Calculations on a (010) slab of orthorhombic Pb3S2Se [Immm] (slab thickness = 6.0 Å) with DFT-LDA yield a computed band gap E_g of 1.29 eV.

With DFT (PBEsol), we obtain for a (0001) slab of hexagonal TlMo3Te3 [P63/m] (slab thickness = 9.1 Å) an E_vac − E_CBM of 4.36 eV.

Calculations on the neutral point defect Cl_i in cubic Ag4Br3Cl [Pm-3m] (32-atom supercell, elemental reference states) with DFT (PBE) yield a formation energy of 0.54 eV.

Calculations on the neutral point defect Se_W in trigonal MoWSSe3 [P3m1] (24-atom supercell, elemental reference states) with rVV10 (remark: doubtful: it includes the strain energy of another functional's geometry) yield a formation energy of 5.45 eV.

Calculations on triclinic Be2SiGeAs2P2 [P1] with SevenNet-0 (machine-learned potential) yield a V/N of 18.4 Å³/atom.

Calculations on a (001) slab of rutile (TiO2) (slab thickness = 7.4 Å) with HSE06 hybrid DFT yield a computed band gap E_g of 3.14 eV. When bulk TiO2 (rutile, P42/mnm) is measured, the band gap is 3.0 eV.

With vdW-DF, we obtain for a neutral Se-on-Zr antisite in ZrSeTe [P3m1] (27-atom cell, from the pure elements) (remark: doubtful: it includes the strain energy of another functional's geometry) a formation energy of 4.25 eV.

With DFT-LDA, we obtain for a neutral Si vacancy (next to 5 Si, 2 Ta and 3 W) in TaW3Si8 [Pmmm] (24-atom cell, from the pure elements) (remark: doubtful: it includes the strain energy of another functional's geometry) a formation energy of 3.27 eV.

Calculations on a (11-20) slab of hexagonal NbP [P-6m2] (slab thickness = 8.2 Å) with SevenNet-l3i5 (machine-learned potential) yield a surface energy σ of 2.11 J m-2.

With DFT (PBEsol), we obtain for a (11-20) slab of rhombohedral Sc2O3 [R-3] (slab thickness = 10.7 Å) a valence band maximum below the vacuum level of 6.49 eV.

With DFT (PBE), we obtain for rhombohedral SnHf3Y4O14 [R-3m] a V/N of 13.3 Å³/atom.

With DFT (PBE), we obtain for the neutral point defect Al_i in monoclinic AlGaIn2N4 [Pm] (32-atom supercell, elemental reference states) (remark: doubtful: it includes the strain energy of another functional's geometry) a formation energy of 4.63 eV.

With DFT (PBEsol), we obtain for a (010) slab of orthorhombic W2GeSi3 [Amm2] (slab thickness = 9.1 Å) a work function Φ of 4.46 eV.

Calculations on a (110) slab of cubic AlNiMnSi [F-43m] (slab thickness = 8.0 Å) with r2SCAN meta-GGA yield a total magnetic moment per atom of 0.75 μ_B/atom.

Calculations on the point defect As_Se in hexagonal MoSSe [P-6m2] (on 1 of 8 sublattice sites) with HSE06 hybrid DFT (remark: doubtful) yield a net magnetic moment of the simulation cell (spin only) of 0.500 μ_B and a maximum local spin moment of 0.079 μ_B.

Calculations on monoclinic Ni2CoPtSi4 [Pm] with PW91 yield a V/N of 13.0 Å³/atom.